crystal & method & remark & distance to the nearest Zn atom (at the easiest hop's saddle) [Å] & height above the clean surface's outermost atom (at the easiest hop's saddle) [Å] & Bader charge (at the easiest hop's saddle) [e] & magnitude of its Hirshfeld spin moment (at the easiest hop's saddle) [μB] \\
\hline
one Zn atom adsorbed on two epitaxial Zn monolayers constrained to the in-plane lattice of their Cu(111) substrate & r²SCAN+rVV10 & the added element's arrangement is assumed & 2.72 & 2.49 & 0.03 & 0.00 \\